Within optB88-vdW//rev-vdW-DF2, the reaction MoF6(g) + 3 chd(g) → Mo(s) + 3 C6H6(g) + 6 HF(g) (chd: 1,3-cyclohexadiene) (remark: this method missed its lab check, putting depositions too far uphill) is found to have an electronic reaction energy of 1.20 eV, a reaction free energy with each gas at 1 bar (200 °C) of -2.21 eV, a reaction free energy with each gas at 1 bar (300 °C) of -2.87 eV and a reaction free energy with each gas at 1 bar (400 °C) of -3.54 eV.